DFT results

[MACE-MPA-0 (machine-learned potential)] orthorhombic Fe2PtNi in Cmmm, under biaxial strain of -3% in the (010) plane: energy relative to the unstrained cell = 18.25 meV/atom, mean in-plane stress, positive in tension = -8.325 GPa
[rigid-ion Morse (force field)] orthorhombic ZrSnSi2O8 in Immm, under biaxial strain of -3% in the (001) plane: energy relative to the unstrained cell = 46.37 meV/atom, mean in-plane stress, positive in tension = -25.57 GPa
[PET-OMat-S (machine-learned potential)] α-TeVO4 in P21/c, uniaxially strained by +4.5% along [100], zero transverse strain: energy relative to the unstrained cell = 7.342 meV/atom, uniaxial stress, positive in tension = 3.723 GPa
[GFN1-xTB (tight binding)] monoclinic SnSi4 in Cm, under biaxial strain of -0.5% in the (010) plane: energy relative to the unstrained cell = 0.563 meV/atom, mean in-plane stress, positive in tension = -0.767 GPa
[DFT (r2SCAN)] tetragonal ZrSi4GeN8 in I-4, +1.6% biaxial strain parallel to (001), zero out-of-plane strain: energy relative to the unstrained cell = 8.825 meV/atom, mean in-plane stress, positive in tension = 8.238 GPa
[MACE-MPA-0 (machine-learned potential)] monoclinic Hf3Zr2TiN6 in Cm, uniaxial strain ∥ [100]: +1%: energy relative to the unstrained cell = 1.307 meV/atom, uniaxial stress, positive in tension = 3.571 GPa
[r2SCAN+D3(BJ)] trigonal In3GaTe2Se2 in P3m1, under biaxial strain of +0.8% in the (0001) plane: energy relative to the unstrained cell = 0.889 meV/atom, mean in-plane stress, positive in tension = 0.595 GPa
[PET-OMat-S (machine-learned potential)] monoclinic BaPSe3 in P21/c, uniaxial strain ∥ [001]: -0.8%: energy relative to the unstrained cell = 0.201 meV/atom, uniaxial stress, positive in tension = -0.267 GPa
[DFT (PBEsol)] hexagonal SiGe in P-6m2, uniaxial strain ∥ [11-20]: -1%: energy relative to the unstrained cell = 1.069 meV/atom, uniaxial stress, positive in tension = -1.562 GPa
[PBE+D3(BJ)] 2H-SnS2 in P-3m1, under biaxial strain of +1.2% in the (0001) plane: energy relative to the unstrained cell = 2.784 meV/atom, mean in-plane stress, positive in tension = 1.675 GPa
[DFT (PBEsol)] monoclinic Pb2ZrSnO6 in Cm, under biaxial strain of +1.2% in the (001) plane: energy relative to the unstrained cell = 2.787 meV/atom, mean in-plane stress, positive in tension = 2.809 GPa
[SevenNet-l3i5 (machine-learned potential)] trigonal PbSiGe2 in P3m1, uniaxially strained by -2.25% along [11-20], zero transverse strain: energy relative to the unstrained cell = 3.311 meV/atom, uniaxial stress, positive in tension = -1.702 GPa
[PET-MAD-S 1.6 (machine-learned potential)] La2GeBr2, sheet, biaxial in-plane strain ε = +1.6%: energy relative to the unstrained cell = 3.657 meV/atom, mean in-plane stress, positive in tension = 1.056 N/m
[PBE+D3(BJ)] AlBNP in P-6m2, -4.5% uniaxial strain along [11-20], other dimensions held: energy relative to the unstrained cell = 42.47 meV/atom, uniaxial stress, positive in tension = -22.17 GPa
[EAM (force field)] L12 Pd3Au, under biaxial strain of -2% in the (110) plane: energy relative to the unstrained cell = 8.642 meV/atom, mean in-plane stress, positive in tension = -4.502 GPa
[DFT (PBEsol)] LaYAl2O6 in I-42m, +1.6% biaxial strain in the (001) plane: energy relative to the unstrained cell = 5.276 meV/atom, mean in-plane stress, positive in tension = 5.201 GPa
[GFN1-xTB (tight binding)] cubic In4SbP3 in P-43m, +2.4% biaxial strain parallel to (001), zero out-of-plane strain: energy relative to the unstrained cell = 12.70 meV/atom, mean in-plane stress, positive in tension = 2.846 GPa
[DFT (r2SCAN)] CuPt-ordered In2AsSb, shear strain of +3.6% between the [1-100] and [11-20] directions: energy relative to the unstrained cell = 3.359 meV/atom, shear stress = 0.962 GPa
[GFN1-xTB (tight binding)] B20 CoSi in P213, -4.5% biaxial strain in the (001) plane, other dimensions held: energy relative to the unstrained cell = 79.18 meV/atom, mean in-plane stress, positive in tension = -28.24 GPa
[PET-OMAD-S (machine-learned potential)] tetragonal Ga3N2As in I-4m2, under biaxial strain of -1.5% in the (100) plane: energy relative to the unstrained cell = 3.317 meV/atom, mean in-plane stress, positive in tension = -2.435 GPa
[DFT (PBEsol)] orthorhombic BaSrSnTiO6 in Pmmm, uniaxial strain ∥ [001]: +1.5%: energy relative to the unstrained cell = 2.213 meV/atom, uniaxial stress, positive in tension = 3.820 GPa
[MACE-MPA-0 (machine-learned potential)] rhombohedral PdNi in R-3m, under biaxial strain of -1% in the (0001) plane: energy relative to the unstrained cell = 2.912 meV/atom, mean in-plane stress, positive in tension = -3.595 GPa
[PET-OMAD-S (machine-learned potential)] Re3N in P-6m2, +2% biaxial strain in the (11-20) plane: energy relative to the unstrained cell = 21.33 meV/atom, mean in-plane stress, positive in tension = 13.87 GPa
[PET-OMat-S (machine-learned potential)] Fe3Co2O5 in R-3m, -1.5% uniaxial strain along [0001], other dimensions held (remark: doubtful: it relaxed to a cell whose proportions differ from the given one's by over 8%): energy relative to the unstrained cell = 1.577 meV/atom, uniaxial stress, positive in tension = -3.339 GPa
[MACE-MPA-0 (machine-learned potential)] Pt3Pd5Ge8 in Pm, -0.5% biaxial strain in the (100) plane: energy relative to the unstrained cell = 0.397 meV/atom, mean in-plane stress, positive in tension = -0.766 GPa
[PET-OMat-S (machine-learned potential)] wurtzite GaSb in P63mc, under biaxial strain of -1% in the (10-10) plane: energy relative to the unstrained cell = 1.825 meV/atom, mean in-plane stress, positive in tension = -0.981 GPa
[PET-OMat-S (machine-learned potential)] monoclinic Ge3SiO8 in P2, under biaxial strain of +0.5% in the (001) plane: energy relative to the unstrained cell = 0.612 meV/atom, mean in-plane stress, positive in tension = 2.123 GPa
[PET-OMAD-S (machine-learned potential)] monoclinic Sc2GeSiO7 in Cm, +2.4% biaxial strain parallel to (010), zero out-of-plane strain: energy relative to the unstrained cell = 14.44 meV/atom, mean in-plane stress, positive in tension = 7.760 GPa
[PET-OMat-S (machine-learned potential)] rhombohedral Hf2Ti2C3N in R-3m, under biaxial strain of +1% in the (0001) plane: energy relative to the unstrained cell = 3.524 meV/atom, mean in-plane stress, positive in tension = 4.968 GPa
[DFT (PBEsol)] Ge3Si in P-4m2, -3% biaxial strain in the (100) plane: energy relative to the unstrained cell = 21.96 meV/atom, mean in-plane stress, positive in tension = -5.239 GPa
[PET-OMat-S (machine-learned potential)] MgSc2S4 in Fd-3m, +3% biaxial strain in the (001) plane, other dimensions held: energy relative to the unstrained cell = 17.22 meV/atom, mean in-plane stress, positive in tension = 3.960 GPa
[MACE-MPA-0 (machine-learned potential)] TaNbV2O10 in Pm, -2% uniaxial strain along [010]: energy relative to the unstrained cell = 3.049 meV/atom, uniaxial stress, positive in tension = -3.562 GPa